L12 CrPt3 (space group Pm-3m, no. 221), -1.5% biaxial strain in the (001) plane by PBEsol → lowest zone-center optical phonon frequency (negative if imaginary) 120.6 1/cm
AgGaTe3Zn (space group Cm, no. 8) by PET-MAD-S 1.6 (machine-learned potential) → lowest zone-center optical phonon frequency (negative if imaginary) 36.56 1/cm, κ_l,avg (300 K) 3.860 W/(m K), direction-averaged lattice contribution to the thermal conductivity at 300 K with every element isotopically pure 3.901 W/(m K)
NaCl-type gallium(III) nitride, -1% biaxial strain in the (111) plane by PBEsol → lowest zone-center optical phonon frequency (negative if imaginary) 260.0 1/cm
AuCu (space group P6/mmm, no. 191) by SOGGA → lowest zone-center optical phonon frequency (negative if imaginary) -53.64 1/cm
Au2In2Sb (space group P-3m1, no. 164), -3% uniaxial strain along [11-20] by r²SCAN → lowest zone-center optical phonon frequency (negative if imaginary) 47.36 1/cm
H4PdSr2 (space group I4/mmm, no. 139) by MACE-MPA-0 (machine-learned potential) → lowest zone-center optical phonon frequency (negative if imaginary) 90.33 1/cm
HPSr (space group R3m, no. 160) by PBEsol+D3 → lowest zone-center optical phonon frequency (negative if imaginary) 171.0 1/cm
CaF6NaRb2 (space group Fm-3m, no. 225), at 12 GPa by HSE06 → lowest zone-center optical phonon frequency (negative if imaginary) -56.09 1/cm
Al2MoNi (space group Fm-3m, no. 225), +3% biaxial strain in the (001) plane, other dimensions held by r²SCAN → lowest zone-center optical phonon frequency (negative if imaginary) 159.1 1/cm
Ge4Si3C (space group P3m1) by HSE06 → lowest zone-center optical phonon frequency (negative if imaginary) 67.13 1/cm
CuPdSc2 (space group Fm-3m, no. 225), on the lattice of PdCuAl2 by PET-OMAD-S (machine-learned potential) → lowest zone-center optical phonon frequency (negative if imaginary) 154.4 1/cm
Ag2S2SnTe2Zn (space group Fmm2, no. 42) by PBEsol → lowest zone-center optical phonon frequency (negative if imaginary) 31.25 1/cm
BeTe4Zn3 (space group R3m, no. 160) by HSE06 → lowest zone-center optical phonon frequency (negative if imaginary) 37.46 1/cm
Sn2Zr (space group I4/mcm, no. 140) by PBEsol → lowest zone-center optical phonon frequency (negative if imaginary) 53.95 1/cm
CdHgSe4Zn2 (space group R3m, no. 160) by PBEsol → lowest zone-center optical phonon frequency (negative if imaginary) 23.17 1/cm
SrLaRu (space group Cmcm) by HSE06 → lowest zone-center optical phonon frequency (negative if imaginary) 32.79 1/cm